Within r²SCAN+rVV10, Ag2ZnSiSe4 [Pc] is found to have a bulk modulus K of 60 GPa.
monoclinic NbCuO3 [C2/m] was studied in DFT-r2SCAN, where its bulk modulus K equals 52 GPa.